| Compound | Space group | Method | Result |
|---|---|---|---|
| La₂NiCu₅ | Cmcm | DFT (r2SCAN) | resistivity times mean free path along worst axis 38.1 ×10⁻¹⁶ Ω m² |
| HfTi₃Mn₂ | P4/mmm | DFT (r2SCAN) | resistivity times mean free path along worst axis 22.4 ×10⁻¹⁶ Ω m²; spin polarisation of current -5 % |
| Mg2Ir5GaB2 | P4/mbm | DFT (r2SCAN) | resistivity times mean free path along worst axis 22.2 ×10⁻¹⁶ Ω m² |
| CaIr₃Ga₄ | P4/mmm | DFT (r2SCAN) | resistivity times mean free path along worst axis 18.0 ×10⁻¹⁶ Ω m² |
| ZrTaAlC | P-3m1 | DFT (r2SCAN) | resistivity times mean free path along worst axis 41.7 ×10⁻¹⁶ Ω m² |
| Au₄InBi₂Sb | I4/mmm | r²SCAN+rVV10 | resistivity times mean free path along worst axis 9.60 ×10⁻¹⁶ Ω m² |
| Fe₂Zn | Cmcm | DFT (r2SCAN) | resistivity times mean free path along worst axis 12.4 ×10⁻¹⁶ Ω m²; spin polarisation of current 75 % |
| EuYbSn | P63/mmc | DFT (r2SCAN) | resistivity times mean free path along worst axis 62.8 ×10⁻¹⁶ Ω m²; spin polarisation of current 34 % |